Calculated properties

compound  space group  system  theory  remark  formation enthalpy [eV]
La2Ir3ZnGe4  C222  neutral La vacancy, 30-atom cell, from the pure elements  vdW-DF-C09  doubtful: it includes the strain energy of another functional's geometry  4.73
Ti3AuN2  P63/mmc  neutral point defect Ti_Au, 48-site supercell, all Δμ = 0 relative to the elemental phases  HSE06  doubtful: it includes the strain energy of another functional's geometry  0.14